First-principles data

SrPt2AlSn (#11) / DFT-r2SCAN / computed bandgap 0.00 eV
K2HoWO4(PO4) (Ibca) / DFT-r2SCAN / VB1–VB2 splitting 0.00 eV
ScMg3Pd4 (#123) / DFT-r2SCAN / average volume of scandium atoms by Bader partitioning 10.4 Å³ / average volume of magnesium atoms by Bader partitioning 5.6 Å³ / average volume of palladium atoms by Bader partitioning 25.7 Å³
RbTl2CuO2 (Pnnm) / DFT-HSE06 / computed min. direct gap 1.33 eV / computed band gap including spin-orbit coupling 1.11 eV / computed lowest direct energy gap with spin–orbit effects 1.30 eV
CuAlSiSe4 (#82) / DFT-r2SCAN / electron effective mass in the ab plane 1.3 m₀ / electron effective mass along the c axis 0.60 m₀
LaUO4 (#166) / r2SCAN+U shifted to the HSE06 gap / long-wavelength index of refraction 2.18 / high-frequency relative permittivity 4.77 / refractive index at a wavelength of 589 nm 2.25 / double refraction at long wavelengths 0.119 / birefringence at a wavelength of 589 nm 0.137 / V-number 22
Y4NiPt3 (Pm) / DFT-r2SCAN / electric field gradient Vzz at Ni -3.15 ×10²¹ V/m² / Ni-site field-gradient asymmetry parameter 0.58 / absolute value of the nuclear quadrupole coupling constant of nickel 12.3 MHz / highest NQR transition frequency for Ni 6.50 MHz
Pb2ScInBr8 (#10) / r2SCAN+rVV10 / electron band mass 1.10 m₀
Ag2AlSbS4 (#1) / DFT-r2SCAN / closest Al–S contact distance 2.20 angstrom / closest Sb–S contact distance 2.52 angstrom / closest Ag–S contact distance 2.53 angstrom
Eu2SF2 (#164) / DFT-r2SCAN / electron effective mass in the ab plane 0.91 m₀ / electron effective mass along the c axis 0.82 m₀
Li2MnSnBr6 (#146), 119Sn Mössbauer spectrum / r2SCAN+rVV10 / Sn isomer shift relative to CaSnO3 or SnO2 4.24 mm/s / QS(Sn) -0.10 mm/s / electric field gradient Vzz at Sn 1.16 ×10²¹ V/m² / Sn-site field-gradient asymmetry parameter 0.05
Ta4NiSi (#124) / DFT-r2SCAN / reflectivity for light of wavelength 450 nm 55 % / reflectivity for light of wavelength 550 nm 53 % / reflectivity for light of wavelength 633 nm 55 % / reflectivity for light of wavelength 650 nm 55 %